Calculated properties

[r2SCAN+rVV10] bare Ru(0001), surface Ru atom (bonded to 9 Ru, and to Cl of the adsorbate; level with the adsorbate-free surface's top heavy atom; one of 4 alike) beside reacted SiMe2Cl2 (split into C2H6ClSi (on Ru) and Cl (on Ru)), coverage 0.99 per nm² (remark: other products may be lower): lower end of the Ru–Ru bond-length range = 2.58 angstrom, max. Ru-Ru bond distance = 2.76 angstrom, distance from surface Ru to the bonded Cl atom of the adsorbate = 2.49 angstrom